Computed values

When N on O's site in monoclinic HfO2 (space group P21/c) (on the O site with 3 Hf neighbours at a mean 2.08 Å, net spin 0 μB at charge +3 and 1 μB at charge +2, in a metastable form at charge +2) is calculated with DD-r2SCAN (remark: one charge is never the lowest (negative U)), the mass-weighted displacement ΔQ between the charge states (+3/+2) is 5.41 amu^½ Å and the largest displacement of an atom between the charge states (+3/+2) is 0.82 Å.